orthorhombic BaZn<sub>2</sub>Al<sub>5</sub> (Immm)
functional: r²SCAN+D3(BJ)+SOC
density of states within about 0.2 eV of the Fermi energy: 0.250 states/eV per atom

HfZn2Ga2 (Cmcm), (001) surface, 7.7 Å film
functional: DFT (r2SCAN)
density of states within about 0.2 eV of the Fermi energy: 0.446 states/eV per atom

(100) tetragonal IrPt surface (P4/nmm), film thickness 5.5 Å
functional: vdW-DF3-opt2
density of states within about 0.2 eV of the Fermi energy: 1.129 states/eV per atom

Zr2BiO2 (I4/mmm)
functional: hybrid DFT (HSE06)
density of states within about 0.2 eV of the Fermi energy: 0.221 states/eV per atom

(100) tetragonal Cr<sub>2</sub>B surface (I4/mcm), film thickness 7.6 Å
functional: DFT (r2SCAN)
remark: doubtful
density of states within about 0.2 eV of the Fermi energy: 0.631 states/eV per atom
degree of spin polarisation around E<sub>F</sub>: -2.09 %
maximum local spin moment: 3.183 μB

(110) monoclinic Zr<sub>2</sub>VN<sub>2</sub> surface (C2/m), film thickness 16.4 Å
functional: r²SCAN+SOC
density of states within about 0.2 eV of the Fermi energy: 0.492 states/eV per atom

tetragonal Mg<sub>4</sub>HfAg<sub>5</sub> (P4/mmm)
functional: DFT (r2SCAN)
density of states within about 0.2 eV of the Fermi energy: 0.437 states/eV per atom

(11-20) hexagonal YbHg<sub>2</sub> surface (P6/mmm), film thickness 9.7 Å
functional: hybrid DFT (HSE06)
remark: doubtful
density of states within about 0.2 eV of the Fermi energy: 0.614 states/eV per atom

(10-10) rhombohedral Sc<sub>4</sub>Pd<sub>2</sub>AgIn surface (R-3m), film thickness 5.5 Å
functional: DFT (r2SCAN)
density of states within about 0.2 eV of the Fermi energy: 0.757 states/eV per atom

(110) cubic IrPtSi surface (F-43m), film thickness 6.0 Å
functional: DFT (r2SCAN)
remark: doubtful
density of states within about 0.2 eV of the Fermi energy: 0.597 states/eV per atom

2H-TaS<sub>2</sub>, sheet, 1-layer-thick film
functional: DFT (r2SCAN)
remark: doubtful: the average over energy may be far from the value at the Fermi level itself, and can even change the other way
density of states within about 0.2 eV of the Fermi energy: 0.759 states/eV per atom

Hf2Ti4In2C (I4/mmm), (101) surface, 4.9 Å film
functional: DFT (r2SCAN)
density of states within about 0.2 eV of the Fermi energy: 1.272 states/eV per atom